Crystal & Symmetry & Theory & Lowest optical phonon at the zone centre (negative if imaginary) [cm⁻¹] \\
\hline
MgCdPbGeO₆ & R3, #146 & PET-OMat-S (machine-learned potential) & 99.20 \\